Simulation summary

monoclinic strontium metaniobate, interstitial Ni atom (Ni_i)
functional: the study of a defect in HSE06 (with r2SCAN's lattice and size correction)
HSE06 donor ionization energy: 0.26 eV
deepest defect transition level measured from the nearer of the VBM and CBM (HSE06): 1.25 eV

Ga2GeS (space group I-42d), Sn incorporated on the Ga sublattice (Sn_Ga)
functional: the study of a defect in HSE06 (with r2SCAN's lattice and size correction)
HSE06 donor ionization energy: 0.03 eV
EA − E_VBM of the defect (HSE06): 1.52 eV
deepest defect transition level measured from the nearer of the VBM and CBM (HSE06): 0.03 eV

CdZn4Te4Se (space group Imm2), V on Cd's site
functional: the study of a defect in HSE06 (with r2SCAN+rVV10's lattice and size correction)
HSE06 donor ionization energy: 1.49 eV
deepest defect transition level measured from the nearer of the VBM and CBM (HSE06): 0.55 eV

TaAgCa2O6 (space group P2_1/m), Zn incorporated on the Ag sublattice (Zn_Ag)
functional: the study of a defect in HSE06 (with r2SCAN's lattice and size correction)
HSE06 donor ionization energy: 0.61 eV
EA − E_VBM of the defect (HSE06): 1.16 eV
deepest defect transition level measured from the nearer of the VBM and CBM (HSE06): 0.68 eV

CsNa2AuS2 (space group Pnnm), Pr on Na's site
functional: the study of a defect in HSE06 (with r2SCAN+rVV10's lattice and size correction)
HSE06 donor ionization energy: 0.61 eV
deepest defect transition level measured from the nearer of the VBM and CBM (HSE06): 1.05 eV

ordered MgSe0.75S0.25 (space group R3m), Ir incorporated on the Mg sublattice (Ir_Mg)
functional: the study of a defect in HSE06 (with r2SCAN+rVV10's lattice and size correction)
HSE06 donor ionization energy: 2.46 eV
EA − E_VBM of the defect (HSE06): 3.00 eV
deepest defect transition level measured from the nearer of the VBM and CBM (HSE06): 1.23 eV

YSb3Se6 (space group P21/m), interstitial Se
functional: the study of a defect in HSE06 (with r2SCAN+rVV10's lattice and size correction)
HSE06 donor ionization energy: 0.83 eV
EA − E_VBM of the defect (HSE06): 0.46 eV
deepest defect transition level measured from the nearer of the VBM and CBM (HSE06): 0.46 eV

BeZnSi2P4 (space group I-4), C on Be's site
functional: the study of a defect in HSE06 (with r2SCAN's lattice and size correction)
HSE06 donor ionization energy: 1.10 eV
deepest defect transition level measured from the nearer of the VBM and CBM (HSE06): 0.86 eV

β-silicon nitride, Se incorporated on the N sublattice (Se_N)
functional: the study of a defect in HSE06 (with r2SCAN's lattice and size correction)
HSE06 donor ionization energy: 2.01 eV
EA − E_VBM of the defect (HSE06): 3.76 eV
deepest defect transition level measured from the nearer of the VBM and CBM (HSE06): 2.01 eV

Hg2MoO6Se (space group Pbcm), interstitial C atom (C_i)
functional: the study of a defect in HSE06 (with r2SCAN's lattice and size correction)
HSE06 donor ionization energy: 0.51 eV
deepest defect transition level measured from the nearer of the VBM and CBM (HSE06): 1.09 eV

β-tin(II) sulfide (space group Cmcm), Sb incorporated on the Sn sublattice (Sb_Sn)
functional: a hydrogen-like model (on r2SCAN+rVV10's band mass)
remark: a hydrogen-like estimate
HSE06 donor ionization energy: 0.00 eV
deepest defect transition level measured from the nearer of the VBM and CBM (HSE06): 0.00 eV

U3SrK4O12 (space group Im-3m), Cl incorporated on the O sublattice (Cl_O)
functional: the study of a defect in HSE06 (with r2SCAN's lattice and size correction)
HSE06 donor ionization energy: 1.41 eV
deepest defect transition level measured from the nearer of the VBM and CBM (HSE06): 1.41 eV

In2S3 (space group I41/amd), Cl on S's site
functional: a hydrogen-like model (on r2SCAN's band mass)
remark: a hydrogen-like estimate
HSE06 donor ionization energy: 0.02 eV
deepest defect transition level measured from the nearer of the VBM and CBM (HSE06): 0.02 eV

ordered Hf0.75Zr0.25O2 (space group P-1), Ti incorporated on the Zr sublattice (Ti_Zr)
functional: the study of a defect in HSE06 (with r2SCAN's lattice and size correction)
HSE06 donor ionization energy: 4.86 eV
EA − E_VBM of the defect (HSE06): 3.63 eV
deepest defect transition level measured from the nearer of the VBM and CBM (HSE06): 1.92 eV

bixbyite indium sesquioxide, Cl incorporated on the O sublattice (Cl_O)
functional: a hydrogen-like model (on r2SCAN's band mass)
remark: a hydrogen-like estimate
HSE06 donor ionization energy: 0.03 eV
deepest defect transition level measured from the nearer of the VBM and CBM (HSE06): 0.03 eV

ZnEr2S4 (space group Pnma), Cu incorporated on the Zn sublattice (Cu_Zn)
functional: the study of a defect in HSE06 (with r2SCAN's lattice and size correction)
remark: 4f levels left out
HSE06 donor ionization energy: 3.27 eV
EA − E_VBM of the defect (HSE06): 0.88 eV
deepest defect transition level measured from the nearer of the VBM and CBM (HSE06): 0.88 eV

ordered CdSiAs1.5P0.5 (space group C2), interstitial Ni atom (Ni_i)
functional: the study of a defect in HSE06 (with r2SCAN's lattice and size correction)
HSE06 donor ionization energy: 1.20 eV
deepest defect transition level measured from the nearer of the VBM and CBM (HSE06): 0.53 eV

arsenolite (arsenic(III) oxide) (space group Fd-3m), Ru incorporated on the As sublattice (Ru_As)
functional: the study of a defect in HSE06 (with r2SCAN+rVV10's lattice and size correction)
HSE06 donor ionization energy: 3.71 eV
EA − E_VBM of the defect (HSE06): 3.48 eV
deepest defect transition level measured from the nearer of the VBM and CBM (HSE06): 1.94 eV

dysprosium(III) oxide (space group Ia-3), Br incorporated on the O sublattice (Br_O)
functional: the study of a defect in HSE06 (with r2SCAN's lattice and size correction)
remark: 4f levels left out
HSE06 donor ionization energy: 0.71 eV
EA − E_VBM of the defect (HSE06): 5.41 eV
deepest defect transition level measured from the nearer of the VBM and CBM (HSE06): 0.71 eV

ZrO2 (space group Pca21), Y on Zr's site
functional: the study of a defect in HSE06 (with r2SCAN's lattice and size correction)
HSE06 donor ionization energy: 4.67 eV
EA − E_VBM of the defect (HSE06): 0.84 eV
deepest defect transition level measured from the nearer of the VBM and CBM (HSE06): 0.84 eV

SrBi2O4 (space group C2/m), Ti on Bi's site
functional: the study of a defect in HSE06 (with r2SCAN+rVV10's lattice and size correction)
HSE06 donor ionization energy: 1.11 eV
EA − E_VBM of the defect (HSE06): 2.67 eV
deepest defect transition level measured from the nearer of the VBM and CBM (HSE06): 1.11 eV

Mo3Bi10O24 (space group C2), Ti incorporated on the Bi sublattice (Ti_Bi)
functional: the study of a defect in HSE06 (with r2SCAN's lattice and size correction)
HSE06 donor ionization energy: 0.76 eV
EA − E_VBM of the defect (HSE06): 3.27 eV
deepest defect transition level measured from the nearer of the VBM and CBM (HSE06): 0.76 eV

ordered ZnSn0.5Si0.5As2 (space group I-4), Ga incorporated on the Zn sublattice (Ga_Zn)
functional: a hydrogen-like model (on r2SCAN's band mass)
remark: a hydrogen-like estimate
HSE06 donor ionization energy: 0.01 eV
deepest defect transition level measured from the nearer of the VBM and CBM (HSE06): 0.01 eV

SnZrO3 (space group R-3), interstitial Zn atom (Zn_i)
functional: the study of a defect in HSE06 (with r2SCAN+rVV10's lattice and size correction)
HSE06 donor ionization energy: 1.64 eV
EA − E_VBM of the defect (HSE06): 2.05 eV
deepest defect transition level measured from the nearer of the VBM and CBM (HSE06): 1.35 eV

ScYN2 (space group R-3m), O incorporated on the N sublattice (O_N)
functional: a hydrogen-like model (on r2SCAN's band mass)
remark: a hydrogen-like estimate
HSE06 donor ionization energy: 0.00 eV
deepest defect transition level measured from the nearer of the VBM and CBM (HSE06): 0.00 eV

orthorhombic yttrium molybdate (space group Pbcn), Zr incorporated on the Y sublattice (Zr_Y)
functional: the study of a defect in HSE06 (with r2SCAN's lattice and size correction)
HSE06 donor ionization energy: 0.69 eV
EA − E_VBM of the defect (HSE06): 5.27 eV
deepest defect transition level measured from the nearer of the VBM and CBM (HSE06): 0.69 eV

Al2WO6 (space group P-31m), Rh on Al's site
functional: the study of a defect in HSE06 (with r2SCAN's lattice and size correction)
HSE06 donor ionization energy: 2.73 eV
EA − E_VBM of the defect (HSE06): 3.32 eV
deepest defect transition level measured from the nearer of the VBM and CBM (HSE06): 1.12 eV

zinc silicate phase III, P incorporated on the Si sublattice (P_Si)
functional: a hydrogen-like model (on r2SCAN's band mass)
remark: a hydrogen-like estimate
HSE06 donor ionization energy: 0.12 eV
deepest defect transition level measured from the nearer of the VBM and CBM (HSE06): 0.12 eV

In2SrTe2Se2 (space group Cccm), Zr incorporated on the Sr sublattice (Zr_Sr)
functional: the study of a defect in HSE06 (with r2SCAN+rVV10's lattice and size correction)
HSE06 donor ionization energy: 0.55 eV
EA − E_VBM of the defect (HSE06): 2.15 eV
deepest defect transition level measured from the nearer of the VBM and CBM (HSE06): 0.86 eV

ordered Ga0.875Al0.125P (space group F-43m), Cr incorporated on the Ga sublattice (Cr_Ga)
functional: the study of a defect in HSE06 (with r2SCAN's lattice and size correction)
HSE06 donor ionization energy: 1.97 eV
EA − E_VBM of the defect (HSE06): 1.08 eV
deepest defect transition level measured from the nearer of the VBM and CBM (HSE06): 1.08 eV